When the etch step (*Si)2(*SiBr)SiBr + HF(g) → (*Si)2(*SiBr)SiF + HBr(g) (HF replacing Br) on Si(100)-(2×1), with one Br on each dimer atom (1.18 nm² cell) is calculated with transition-state theory on HSE06-D3(BJ)//r2SCAN+rVV10 with a CCSD(T) cluster correction (remark: r2SCAN+rVV10 missed its lab check on barriers), the log10(r/s⁻¹) for barrier crossing per vacant site from the gas at 1 Torr and 25 °C is -17.7, the log10(r/s⁻¹) for barrier crossing per vacant site from the gas at 1 Torr and 250 °C is -8.8 and the log10(r/s⁻¹) for barrier crossing per vacant site from the gas at 1 Torr and 600 °C is -4.0.